compound; space group; system; lab value; functional; remark; result
tetragonal ZnIr9V2; P4/mmm; Ti(V), 1-in-8 replacement; -; DFT-r2SCAN; -; "lattice parameter a 3.823 Å; lattice parameter c 11.46 Å; ⟨d⟩ from the doped site to its 12 NNs 2.713 Å; relative variation of the volume per atom 0.276 %"
tetragonal ordered TiIn0.5Al0.5; P4/mmm; -; -; DFT-r2SCAN; -; "lattice parameter a 2.895 Å; lattice parameter c 8.341 Å; ρ_calc 5.643 g cm⁻³; average nearest-neighbor distance 2.831 Å; average bond length from Ti to its 12 closest atoms 2.914 Å"
K2Li2TiSe4; C222; -; -; DFT-PBEsol; -; V/N 26.3 Å³/atom
Fe2Co; P-3m1; -; -; DFT-r2SCAN; -; "average DOS within approximately ±0.4 eV of the Fermi level 0.437 states/eV per atom; electron spin polarization in an energy window around EF -41.64 %; Hill shear modulus 102.1 GPa; Young's modulus E in the Hill approximation 260.7 GPa; c11 355.2 GPa; c12 123.3 GPa"
tetragonal VTiC; I-4m2; Va(C)× (next to 2 Ti and 4 V), 30-atom cell, μi = μi(pure element); -; r2SCAN+D3(BJ)-ATM; -; energy of formation 2.65 eV
orthorhombic iron(III) arsenate; Pmn21; Pb(Fe), 1-in-4 replacement; -; DFT-HSE06; "not the ground state; doubtful: the moment doesn't fit the electron count, so bands are partly filled on this k-mesh"; "theoretical largest spacing between adjacent energy levels near the Fermi level 1.392 eV; theoretical E_LUMO − E_HOMO 0.000 eV; total magnetic moment per cell 14.48 Bohr magnetons; maximum spin magnetic moment on a single atom 4.229 Bohr magnetons"
monoclinic MoTa2S5Se; Cm; ultrathin sheet, thickness 1 layer; -; rVV10; doubtful; work function φ 5.90 eV
magnesium metasilicate post-perovskite; Cmcm; Se(Mg), 1-in-6 replacement; undoped MgSiO3 (enstatite, Pbca): band gap 8.8 eV (300 K, normal-incidence specular reflectance); r2SCAN+rVV10; -; "theoretical largest spacing between adjacent energy levels near the Fermi level 2.560 eV; theoretical E_LUMO − E_HOMO 2.560 eV"
ilmenite-type zinc metagermanate; -; Nb(Ge), 12.5% Nb doping; -; r2SCAN+D3(BJ); -; "total magnetic moment per cell 0.926 Bohr magnetons; maximum spin magnetic moment on a single atom 0.489 Bohr magnetons"
monoclinic Pt3S3TeSe2; Cm; -; -; r2SCAN+D3(BJ); -; heat of formation -0.45 eV atom⁻¹
monoclinic lutetium digermanate; C2/m; -; -; DFT-HSE06; -; theoretical E_gap 5.71 eV
orthorhombic Sn2InPt3La3; Amm2; -; -; DFT-HSE06; -; heat of formation -1.22 eV atom⁻¹